First-principles data

Within PBEsol, the band of the antisymmetric C-H stretch of CH3 bonded to Si (6 modes per cell) at the reacting site after the step N-H* + SiMe3(NMe2) → N-SiMe3* + HNMe2 on Si(100)-(2×1), with one NH2 and one H on each dimer, and every NH2 on the same side of the row (1.2 nm² cell) (remark: not checked against measurements; the product may have lower forms; rough, from few k-points) is found to have an in-plane infrared intensity Ix + Iy per cell of 39 km/mol.